DFT results

When surface decomposition of CH3O* to HCHO* + H* on the Si termination of CoSi2(111) is calculated with rev-vdW-DF2 (remark: this method missed its lab check), the activation barrier from the adsorbed reactant is 1.13 eV. When the decomposition of surface-bound CH2NH to surface-bound CH2N and hydrogen adatom on Ru(0001) is calculated with rev-vdW-DF2 (remark: this method missed its lab check), the activation barrier from the adsorbed reactant is 0.73 eV and the energy of the transition state relative to the gas-phase reactant is -1.22 eV. We ran r2SCAN+rVV10//rev-vdW-DF2 on MoO2Cl2* → MoO2Cl* + Cl* on Mo(110) already carrying 7.1 × 10¹⁴ NH/cm² (1.12 nm² cell) (remark: the same calculation in rev-vdW-DF2 missed its lab check on clean surfaces' barriers; the layer rearranges into a higher form than its reference, and a lower one may exist; an adsorbed state may be short-lived; it may split as it lands; the layer has a lower arrangement that the search missed; the search may have missed a lower arrangement of the layer) and found that its activation barrier from the adsorbed reactant is 0.27 eV. We ran rev-vdW-DF2 on the elementary step *CNH2 → *CNH + *H on the Ni/Si-terminated (010) facet of NiSi in the cell setting with b < a < c (remark: this method missed its lab check) and found that its activation barrier from the adsorbed reactant is 1.11 eV. We ran rev-vdW-DF2 on HCO_ad → CH_ad + O_ad on RhSi(011) (MnP-type, Si-terminated, axes b < a < c) (remark: this method missed its lab check) and found that its activation barrier from the adsorbed reactant is 1.23 eV. We ran optB88-vdW//rev-vdW-DF2 on the reaction CH3* → CH2* + H* on Al/Ni-terminated NiAl(110) precovered with 8.5 CH3 per nm² (0.94 nm² cell) (remark: the same calculation in rev-vdW-DF2 missed its lab check on clean surfaces' barriers; the layer rearranges into a higher form than its reference, and a lower one may exist) and found that its activation barrier from the adsorbed reactant is 0.93 eV, its reverse activation barrier from the separately adsorbed products is 0.62 eV and its energy of the transition state less that on the clean surface, both relative to the gas is 0.78 eV. When the decomposition of adsorbed Mo(NH2)(CO)3 to adsorbed Mo(NH2)(CO)2 and CO over the Mo/N-terminated (001) surface of β-Mo2N is calculated with r2SCAN+rVV10//rev-vdW-DF2 (remark: the same calculation in rev-vdW-DF2 missed its lab check), the activation barrier from the adsorbed reactant is 0.21 eV. We ran RPBE//rev-vdW-DF2 on the reaction (Cp)* → cyclo[CCHCHCHCH]* + H* on Rh(111) precovered with 3.0 I per nm² (1.01 nm² cell) and found that its activation barrier from the adsorbed reactant is 1.30 eV, its reverse activation barrier from the separately adsorbed products is 0.52 eV and its energy of the transition state less that on the clean surface, both relative to the gas is 0.39 eV.